| Compound | Space group | System | Method | Remark | Result |
|---|---|---|---|---|---|
| gas-phase dissociative ionization e⁻ + SiH3(NMe2) → SiH3 + NMe2⁺ + 2 e⁻ | - | - | r2SCAN-D4//ωB97X-D3(BJ) | not checked against measurements; a ground state's spin is unsure; the ion is taken intact, though it has a lower isomer | 0 K thermochemical threshold energy 12.05 eV |
| zinc-blende GaAs | F4̄3m | Be-for-Ga substitution (Be_Ga), 1×10²⁰ cm⁻³ of defects in the -1 charge state, neglecting phonon-carrier scattering | PBEsol (partly with r2SCAN force constants) + T-matrix and Boltzmann transport | the same calculation in r2SCAN missed its lab check on dopants that give free carriers | lattice thermal conductivity κ_L at 300 K in the mass-only approximation for defect scattering 30.7 W/(m·K) |
| an isolated pair of neutral O and Ta atoms | - | lowest electronic state found, head-on collision, by centre-of-mass energy | scalar-relativistic MP2 | not checked against measurements | minimum internuclear distance at a collision energy of 300 eV 0.672 Å; minimum internuclear distance at a collision energy of 1000 eV 0.4746 Å; minimum internuclear distance at a collision energy of 3000 eV 0.3232 Å |
| low-density non-crystalline InGaZnO₄ (mass density 4.75 g/cm³) | - | O atom (bonded to 3 In at 2.04 to 2.13 Å), quenched, defect-free, sample ID 1 | LAK on r2SCAN geometries | such values missed their lab check; a learned potential made the glass | ¹⁷O quadrupolar coupling constant C_Q 5.07 MHz |